formula & symmetry & case & theory & remark & ΔE_f [eV] \\
\hline
6H-Ba4O9Ta2 & P6_3/m, hexagonal & V_Ba^× defect (site 2 of 3), 30-site supercell, all Δμ = 0 relative to the elemental phases & DFT-PBEsol & - & 8.3 \\
ordered W0.25Mo0.75S1.75Se0.25 & P3m1, trigonal & Mo_W^× defect, 48-site supercell, all Δμ = 0 relative to the elemental phases & SevenNet-0+D3(BJ) (machine-learned potential) & - & 0.0 \\
molybdenite (MoS2) & P6_3/mmc, hexagonal & V_S^× defect, 24-atom cell, S-rich growth conditions & PET-OMat-S+D3(BJ) (machine-learned potential) & - & 3.4 \\
LaRu2Si2 & I4/mmm, tetragonal & Si_Ru^× defect, 25-site supercell, all Δμ = 0 relative to the elemental phases & DFT-PBE & - & 1.9 \\
PtTe & R-3m, rhombohedral & N_i^× defect, 28-atom cell, Te-rich growth conditions & DFT (LDA) & doubtful: it includes the strain energy of another functional's geometry & 2.3 \\
AsTi & P6_3/mmc, hexagonal & V_As^× defect (site 2 of 2), 32-atom cell, Ti-rich growth conditions & MACE-MPA-0 (machine-learned potential) & - & 1.5 \\
Zr3Ta3Al2C4 & P-3m1 & neutral Zr vacancy (6-fold site), 36-atom cell, from the pure elements & PET-OMAD-S (machine-learned potential) & - & 6.2 \\
CrMo3N4 & P-6m2, hexagonal & Cr_Mo^× defect (site 2 of 2), 32-site supercell, all Δμ = 0 relative to the elemental phases & MACE-MPA-0 (machine-learned potential) & - & 0.1 \\
LaO3Y & P3m1, trigonal & O_i^× defect, 30-site supercell, all Δμ = 0 relative to the elemental phases & MACE-MPA-0 (machine-learned potential) & - & 0.0 \\
rock-salt MgS & Fm-3m & neutral S vacancy, 32-atom cell, Mg-rich & WC & doubtful: it includes the strain energy of another functional's geometry & 1.3 \\
ordered Ge1.5Si1.5N4 & P-6, hexagonal & V_Si^× defect, 28-site supercell, all Δμ = 0 relative to the elemental phases & DFT-PBEsol & - & 11.8 \\
TaSiAs & P4/nmm & neutral Si-on-Ta antisite, 24-atom cell, from the pure elements & LAK & doubtful: it includes the strain energy of another functional's geometry & 5.0 \\
HfZrC2 & R-3m & neutral Zr vacancy, 28-atom cell, from the pure elements & DFT-PBEsol & - & 9.6 \\
AlO4V2 & I4_1/amd, tetragonal & Vac_V^× defect, 28-site supercell, all Δμ = 0 relative to the elemental phases & DFT-r2SCAN & doubtful: it includes the strain energy of another functional's geometry & 2.9 \\
Bi4GeTe7 & P-3m1, trigonal & V_Te^× defect (site 2 of 4), 36-site supercell, all Δμ = 0 relative to the elemental phases & PET-OMat-S (machine-learned potential) & doubtful: it includes the strain energy of another functional's geometry & 1.8 \\
ordered NbMoSe2.5Te1.5 & Pm, monoclinic & V_Mo^× defect (site 1 of 2), 24-site supercell, all Δμ = 0 relative to the elemental phases & PET-OMAD-S (machine-learned potential) & doubtful: it includes the strain energy of another functional's geometry & 3.5 \\
SSeZr & P3m1, trigonal & S_Se^× defect (site 1 of 3), 36-site supercell, all Δμ = 0 relative to the elemental phases & MACE-MPA-0 (machine-learned potential) & doubtful: it includes the strain energy of another functional's geometry & -0.4 \\
C3Hf2NZr2 & R-3m, rhombohedral & V_Hf^× defect, 32-site supercell, all Δμ = 0 relative to the elemental phases & DFT-PBEsol & - & 7.3 \\
MgZn2O3 & P63mc & neutral Mg vacancy, 48-atom cell, from the pure elements & PET-OMat-S+D3(BJ) (machine-learned potential) & - & 8.1 \\
beta-N4Si3 & P6_3/m, hexagonal & Li_i^× defect, 28-atom cell, Si-rich growth conditions & DFT (LDA) & - & 1.9 \\
ordered Cs0.5Na0.5HO & Pm, monoclinic & V_O^× defect (6-fold site), 48-site supercell, all Δμ = 0 relative to the elemental phases & DFT-PBE & - & 3.5 \\
ordered Cd0.5Zn0.5Al2O4 & Cm, monoclinic & V_Al^× defect (site 2 of 4), 28-site supercell, all Δμ = 0 relative to the elemental phases & AM05 & doubtful: it includes the strain energy of another functional's geometry & 10.6 \\
SrCaGe & Pnma & neutral Ca vacancy, 24-atom cell, from the pure elements & DFT-PBE & - & 2.3 \\
Al6As2PSb3 & Pm, monoclinic & V_Al^× defect (site 5 of 6), 48-site supercell, all Δμ = 0 relative to the elemental phases & DFT-PBEsol & doubtful & 1.8 \\
ordered Zn1.5Cd0.5SnO4 & Pm, monoclinic & V_Zn^× defect (site 1 of 3), 28-site supercell, all Δμ = 0 relative to the elemental phases & DFT-r2SCAN & doubtful: the cell isn't fully relaxed & 5.3 \\
Sb2Se2Te & - & neutral Sb-on-Se antisite in a sheet, 35-atom cell, from the pure elements & SevenNet-l3i5 (machine-learned potential) & - & 0.6 \\
ordered Ge0.25Si0.75 & P3m1, trigonal & Ge_i^× defect, 36-atom cell, Ge-rich growth conditions & MACE-MPA-0 (machine-learned potential) & - & 3.2 \\
ordered Hf0.25Ti0.75O2 & Immm, orthorhombic & V_Ti^× defect (site 1 of 2), 36-site supercell, all Δμ = 0 relative to the elemental phases & rSCAN & doubtful: it includes the strain energy of another functional's geometry & 16.6 \\
HfSnSSe3 & P3m1 & neutral Se-on-Sn antisite, 24-atom cell, from the pure elements & r2SCAN+D3(BJ) & - & 2.2 \\
HfNbS4 & P-3m1, trigonal & V_Hf^× defect, 24-site supercell, all Δμ = 0 relative to the elemental phases & revTPSS & doubtful: it includes the strain energy of another functional's geometry & 8.7 \\
CoGa5Ti & P4/mmm, tetragonal & Co_Ga^× defect (12-fold site), 28-site supercell, all Δμ = 0 relative to the elemental phases & DFT-PBE & - & -0.9 \\
3C-CGe & - & C_i^× defect, 54-atom cell, C-rich growth conditions & DFT-PBE & doubtful & 6.2 \\